Task: estimate the r²SCAN result for a (100)-oriented surface of RuY2Zn4 (#129) (2 Zn termination above Y2Ru).
Answer: direction-averaged surface stress (tensile positive) 1.2 N/m

Task: estimate the r²SCAN result for the (100) surface of SrPdSi3 (I4mm) (ending in SrPdSi3 over SrPdSi3).
Answer: direction-averaged surface stress (tensile positive) 1.3 N/m